Simulation summary

fluorinated monoclinic ZrO2(-111) surface at a F coverage of 18.0 nm⁻², reaction Zr* + 4 F* + PEt3(g) → Zr vacancy + ZrF4(PEt3)(g) at a top Zr atom (originally bonded to 6 F; already out on the surface, 6.4 Å from its lattice site), reconstructed surface, 1.33 nm² cell by RPBE//r²SCAN+rVV10 (remark: not checked against measurements; the surface has many rebuilt forms, and lower ones may exist; the surface is metastable, as it has a lower form) → overall reaction energy per atom removed 0.39 eV
ScF3 (100) facet at its site of sixfold coordination, reaction Sc* + 3 F* + 3 SiBr4(g) → Sc vacancy + ScBr3(g) + 3 SiFBr3(g) at a top Sc atom (originally bonded to 6 F), lateral cell area of 1.62 nm² by r²SCAN+rVV10 (remark: this method missed its lab check on which materials etch; includes a rearrangement of the surface; the vacancy's form may be peculiar to r2SCAN+rVV10) → overall reaction energy per atom removed 3.21 eV
bulk crystalline AlF3 (R-3c), etch reaction AlF3(s) + 2 CH3COOH(g) → AlF(CH3COO)2(g) + 2 HF(g) by r²SCAN+rVV10 → overall reaction energy per atom removed 2.98 eV
bulk crystalline MgF2 (P42/mnm), etch reaction MgF2(s) + 2 NH3(g) → Mg(NH2)2(g) + 2 HF(g) by r²SCAN+rVV10 → overall reaction energy per atom removed 7.05 eV